Computed values

Crystal; Symmetry; Case; Theory; Density of states within about 0.4 eV of the Fermi energy [states/eV per atom]
La2Rh3Ge; P63/mmc; neutral Ge vacancy, 36-atom cell; DFT-r2SCAN; 0.599